Simulation summary

- HfTaC in P3m1, #156: DFT-r2SCAN DOS at EF 0.77 per eV per atom
- La3IrSn in Pnma, #62: DFT-r2SCAN DOS at EF 0.68 per eV per atom
- ScPt5 in Cmmm, #65: DFT-r2SCAN DOS at EF 0.95 per eV per atom
- MnIr5Al4 in P4/mmm, #123: DFT-r2SCAN DOS at EF 0.15 per eV per atom
- Y2Rh4GaSi3 in P-4m2: DFT-r2SCAN DOS at EF 0.57 per eV per atom
- iron diantimonide (FeSb2) in Pnnm, #58: DFT-r2SCAN DOS at EF 0.20 per eV per atom
- La4Bi2PS in Imma, #74: r²SCAN+rVV10 DOS at EF 0.36 per eV per atom
- LaAuZn2 in Amm2, #38: DFT-r2SCAN DOS at EF 0.52 per eV per atom
- MgAg4 in I4/m, #87: DFT-r2SCAN DOS at EF 0.27 per eV per atom
- Hf2Co3Ni4 in Fmmm: DFT-r2SCAN DOS at EF 0.70 per eV per atom
- LaIrSi in P2_1/c, #14: DFT-r2SCAN DOS at EF 0.35 per eV per atom
- SrInGa in C2/m: DFT-r2SCAN DOS at EF 0.24 per eV per atom